Crystal	System	Functional	Remark	Net Co growth per cycle (200 °C) [atoms/nm²]	Net Si growth per cycle (200 °C) [atoms/nm²]
thermal atomic layer deposition of CoSi₂ from CoCl₂ followed by SiH₄ on the mixed Co/Si-terminated CoSi₂(110) surface	doses: 10 Pa for 2 s then 100 Pa for 10 s, with 5 s purges	a mean-field microkinetic model on rev-vdW-DF2 (worse than guessing on published processes)	this model missed its lab check; growth may be false or begin too cold, as the functionals may put it too far downhill; growth from the precursor alone may be false; unlimited, CVD-like growth from an endless supply of gas, with solid CoCl2 favoured; the amount may depend on the film's assumed reach; growth may be false, as a reactant would probably just condense	37	74